Computed values

bare Cu(111), reaction C8H20NSi* → CH2* + C7H18NSi* at a full inhibitor layer of butyl(dimethylamino)dimethylsilane (bound by SiMe2(nBu)(NMe2) → SiC8H20N* + ½ H2; 1.3 per nm²), 1.48 nm² cell
functional: r2SCAN+rVV10
remark: an unconfirmed saddle; other bonds change too; the saddle may be that of another motion
Bader charge on the reacting Cu atom in the transition state: 0.03 e
Bader charge on the reacting Si atom in the transition state: 2.25 e
Bader charge on the reacting C atom in the transition state: -0.60 e
Bader charge on the reacting N atom in the transition state: -1.47 e